At the DFT-LDA level, HgZnSn2Sb4 [I-4] (+1.5% shear strain between [110] and [001]) shows a strain energy Es of 0.637 meV atom⁻¹ and a shear stress of 0.426 GPa.

At the DFT (PBEsol) level, CsAgMgTe2 [I-4m2, No. 119] (ε = +3% along [100], all other strain components zero) shows a strain energy Es of 4.422 meV atom⁻¹ and a σ (uniaxial, tension positive) of 1.456 GPa.

According to DFT (PBEsol), Na3H2At [I4/mmm, No. 139] (-1% equibiaxial strain in (001)) has a strain energy Es of 0.799 meV atom⁻¹ and a mean in-plane stress σ∥ (positive = tensile) of -0.581 GPa.

According to PET-OMat-S (machine-learned potential), CuBS2 [I-42d] (+2% biaxial strain in the (110) plane) has a strain energy Es of 8.092 meV atom⁻¹ and a mean in-plane stress σ∥ (positive = tensile) of 4.499 GPa.